{"compound": "Sn2GeSi", "space_group": "Pmm2", "system": "+3% biaxial strain in the (001) plane, other dimensions held", "method": "DFT (LDA)", "remark": "doubtful", "density of electronic states g(E) within roughly 0.2 eV on either side of the Fermi level [states/eV per atom]": 0.092}
{"compound": "TaNbS2Se2", "system": "sheet", "method": "DFT-PBEsol", "remark": "doubtful", "density of electronic states g(E) within roughly 0.2 eV on either side of the Fermi level [states/eV per atom]": 0.514}
{"compound": "YbTiWO6", "space_group": "P4mm", "method": "DFT-PBE", "density of electronic states g(E) within roughly 0.2 eV on either side of the Fermi level [states/eV per atom]": 0.623}
{"compound": "NaHfAl4", "space_group": "Pm", "method": "DFT-PBEsol", "density of electronic states g(E) within roughly 0.2 eV on either side of the Fermi level [states/eV per atom]": 0.503}
{"compound": "tetragonal Au-In compound AuIn₄", "space_group": "I4/mmm", "system": "at the lattice parameters of CuIn₄", "method": "DFT-PBE", "density of electronic states g(E) within roughly 0.2 eV on either side of the Fermi level [states/eV per atom]": 0.398}
{"compound": "cubic perovskite BaNbO₃", "space_group": "Pm3̄m", "system": "+1.5% [110] uniaxial strain, lateral dimensions fixed", "method": "DFT-r2SCAN", "density of electronic states g(E) within roughly 0.2 eV on either side of the Fermi level [states/eV per atom]": 0.256, "E(ε) − E(0) [meV/atom]": 2.916, "uniaxial normal stress (compression negative) [GPa]": 4.423}
{"compound": "orthorhombic Mn-Fe-Co compound MnFe₂Co₂", "space_group": "Imm2", "system": "-3% axial strain in the [100] direction", "method": "DFT-PBEsol", "remark": "doubtful", "density of electronic states g(E) within roughly 0.2 eV on either side of the Fermi level [states/eV per atom]": 1.538, "spin polarisation near the Fermi level [%]": 2.88, "highest spin magnetic moment among all atomic sites [Bohr magnetons]": 1.335, "E(ε) − E(0) [meV/atom]": 9.055, "uniaxial normal stress (compression negative) [GPa]": -11.26}
{"compound": "Mn6RuPdN2", "space_group": "P4/mmm", "system": "-0.75% biaxial strain in the (001) plane", "method": "DFT-PBE", "remark": "doubtful", "density of electronic states g(E) within roughly 0.2 eV on either side of the Fermi level [states/eV per atom]": 0.722, "spin polarisation near the Fermi level [%]": 13.18, "highest spin magnetic moment among all atomic sites [Bohr magnetons]": 2.898, "E(ε) − E(0) [meV/atom]": 1.354, "mean in-plane stress (negative in compression) [GPa]": -2.256}
{"compound": "trigonal copper iron diselenide", "space_group": "P3m1", "system": "+1.5% biaxial strain parallel to (0001), zero out-of-plane strain", "method": "DFT-PBE", "density of electronic states g(E) within roughly 0.2 eV on either side of the Fermi level [states/eV per atom]": 1.072, "average Fermi velocity [10⁵ m/s]": 1.785, "spin polarisation near the Fermi level [%]": -39.42, "highest spin magnetic moment among all atomic sites [Bohr magnetons]": 3.257, "E(ε) − E(0) [meV/atom]": 3.308, "mean in-plane stress (negative in compression) [GPa]": 1.550}
{"compound": "orthorhombic iron palladium boride FePdB₂", "space_group": "Amm2", "system": "ε_biax = +2.4% in the (001) plane", "method": "DFT-PBEsol", "density of electronic states g(E) within roughly 0.2 eV on either side of the Fermi level [states/eV per atom]": 0.407, "average Fermi velocity [10⁵ m/s]": 3.388, "spin polarisation near the Fermi level [%]": -16.58, "highest spin magnetic moment among all atomic sites [Bohr magnetons]": 1.491}
{"compound": "tetragonal thorium technetium silicide ThTc₂Si₂", "space_group": "I4/mmm", "method": "WC+SOC", "density of electronic states g(E) within roughly 0.2 eV on either side of the Fermi level [states/eV per atom]": 0.901}
{"compound": "VMoCl4", "space_group": "P2/m", "method": "r2SCAN+rVV10", "remark": "doubtful", "density of electronic states g(E) within roughly 0.2 eV on either side of the Fermi level [states/eV per atom]": 0.389, "spin polarisation near the Fermi level [%]": 70.46, "highest spin magnetic moment among all atomic sites [Bohr magnetons]": 2.357}